v2-sregTM gives orthorhombic NbSi$_2$C$_3$(1 0 0) surface [#44] (9.4 Å film) a DOS near E$_F$ (about ±0.2 eV) of 0.306 states/eV per atom.
r2SCAN gives hexagonal ZrTa$_2$NbN$_4$ [#187] a DOS near E$_F$ (about ±0.2 eV) of 0.223 states/eV per atom.
HSE06 predicts that tetragonal HfCo$_4$Ge$_6$(0 0 1) surface [#121] (8.5 Å film) has a DOS near E$_F$ (about ±0.2 eV) of 0.363 states/eV per atom.
r2SCAN predicts that BaPt2In [R-3m] has a DOS near E$_F$ (about ±0.2 eV) of 0.393 states/eV per atom and a Fermi velocity averaged over the Fermi surface of 5.859 10⁵ m/s.
SCAN+rVV10 gives tetragonal Ta$_3$W$_2$Mo(1 1 0) surface [#123] (4.5 Å film) a DOS near E$_F$ (about ±0.2 eV) of 1.216 states/eV per atom.
HSE06 gives a (110) film of Zr8Sn (about 14 Å thick ({100} on the underlying cubic axes), with Ti for the outermost Zr) a DOS near E$_F$ (about ±0.2 eV) of 0.600 states/eV per atom, a spin polarisation in the vicinity of the Fermi level of 11.43 % and a largest atomic spin magnetic moment of 1.574 Bohr magnetons.
HSE06 gives rhombohedral W$_6$Ag [#148] a DOS near E$_F$ (about ±0.2 eV) of 0.383 states/eV per atom.
HSE06 gives tetragonal Pt$_5$Ni$_4$Cu [#123] a DOS near E$_F$ (about ±0.2 eV) of 0.347 states/eV per atom, a spin polarisation in the vicinity of the Fermi level of -33.61 % and a largest atomic spin magnetic moment of 1.288 Bohr magnetons.